Computed values

r²SCAN-D4//ωB97X-D3(BJ) run on SnH2(NiPr2)⁻ + H dissociation channel of electron attachment to an isolated SnH3(NiPr2) molecule (remark: not checked against measurements) finished: thermochemical threshold energy at 0 K = 1.03 eV
rev-vdW-DF2//r²SCAN+rVV10 run on Mo(100) surface carrying 10.1 adsorbed fluorine atoms per nm², with no termination before adsorption, reaction F(g) → F(surface), 0.79 nm^2 surface supercell (remark: r2SCAN+rVV10 missed its lab check; r2SCAN+rVV10's magnetism here may be an artefact) finished: mean reaction energy (from zero up to this coverage) = -5.46 eV
r2SCAN meta-GGA run on alpha-Al2O3, Mo-for-Al substitution, charge q = 0, 2S = 3 finished: on-site force constant of Mo (softest direction) = 30.8 eV/Å², on-site force constant of Mo (intermediate direction) = 35.8 eV/Å², on-site force constant of Mo (stiffest direction) = 35.8 eV/Å²
binary-encounter-Bethe (BEB) theory on Hartree-Fock orbitals with an ωB97M-V threshold run on gaseous FSO3H, name: fluorosulfonic acid (remark: not checked against measurements) finished: electron energy at the peak of the ionization cross section = 110 eV